[r2SCAN+rVV10] NaGaIBr (Cmcm): density = 4.20 g/cm³, cohesive energy = 2.76 eV/atom
[r2SCAN meta-GGA] Sm6Cu16Al7 (Fm-3m), O interstitial defect (remark: 4f moments left out): binding energy of one added O atom = 6.41 eV, volume that one added O atom takes up = -7.6 Å³, change of the cell's net moment with one O atom added = 0.00 μB
[r2SCAN meta-GGA] Pb2ZnTeO6 (R-3): electronic permittivity by r2SCAN = 5.48
[PET-MAD (on structures that it relaxed, not DFT)] dimolybdenum carbide (Pbcn), (111) facet: barrier to splitting gaseous N2 by a learned potential, which relaxed the structures = 0.00 eV, barrier to splitting adsorbed N2 by a learned potential, which relaxed the structures = 0.59 eV
[r2SCAN meta-GGA] CaZn25OS25 (R3): magnetic moment = 0.0 μB per atom
[r2SCAN meta-GGA] tetragonal Ruddlesden-Popper Sr3Hf2O7 (I4/mmm), (001) surface: ionization energy = 4.6 eV
[r2SCAN meta-GGA] lutetium oxyhydroxide (P21/m): volume = 10 Å³ per atom
[r2SCAN meta-GGA] LiNbO3-type zinc metastannate (R3c): calculated least direct gap = 2.00 eV; vs measured: band gap = 3.4 eV
[DFT (PBEsol)] Ga3InPAs3 on GaAs (ε = −0.4%) with cation-first stacking: size of the barrier's strain = 1.31 %
[DFT (PBEsol)] 10-µm-thick 3C-C drift layer doped to 2 × 10¹⁶ cm⁻³: energy above the binaries = 0.0 meV per atom
[DFT (PBE)] GdTaIr6 (Fm-3m): volume = 16 Å³ per atom
[r2SCAN meta-GGA] americium sesquioxide (P-3m1): density = 11.99 g/cm³, energy above competing phases = 26 meV/atom, cohesive energy = 5.81 eV/atom; vs measured: density = 11.77 g/cm³ (α, hexagonal)
[r2SCAN+rVV10] indium vanadate-V: formation energy = -2.3 eV per atom
[r2SCAN meta-GGA] ThSiTe (P4/nmm): volume = 27 Å³ per atom
[a learned potential, on a structure that the potential relaxed and DFT didn't] Sm3Sc3Pd2Au (P-62m): volume by a learned potential, on a structure that it relaxed and DFT didn't = 23.46 Å³ per atom, formation energy by a learned potential, on a structure that it relaxed and DFT didn't = -0.593 eV per atom, energy above rivals by a learned potential, on a structure that it relaxed and DFT didn't = 40 meV per atom
[r2SCAN+rVV10] Ba2Pt (Fm-3m), (331) surface: surface energy = 0.5 J/m²
[PBE] Pd(111) surface under +2% strain at 180 °C: d-band centre = -1.75 eV, lowest exchange energy with the second layer = 0.00 eV, M-CO stretch of atop CO = 463 cm⁻¹, C-O stretch of atop CO = 2057 cm⁻¹
[PBE-D3] Cd ZIF with CH3 at position 2 and N at 4 and 5: stiffness under even strain = 7.54 GPa, largest sphere that fits = 12.4 Å
[r2SCAN+rVV10] PbTh3Si4O16 (Cm): magnetic moment = 0.0 μB per atom
[r2SCAN+rVV10] Sr3Sn4Se7 (Cm): formation energy = -1.3 eV per atom
[the learned potential PET-OMATPES, at its own relaxed structure and not DFT's] Ba2BiCoO6 (Fm-3m): volume in a learned potential, at its own relaxed structure = 13.82 Å³ per atom, formation energy in a learned potential, at its own relaxed structures = -1.951 eV per atom, energy above rivals in a learned potential, at its own relaxed structures = 82 meV per atom
[r2SCAN+rVV10] Al4GeAs2I2 (C2221): formation energy = -0.5 eV per atom
[r2SCAN+rVV10] orthorhombic antimony selenide: density = 5.74 g/cm³, energy above competing phases = -51 meV/atom, cohesive energy = 3.03 eV/atom; vs measured: density = 5.81 g/cm³ (300 K), cohesive energy = 2.82 eV per atom (heats of formation)
[r2SCAN meta-GGA] TbPtSn (Pnma): volume = 22 Å³ per atom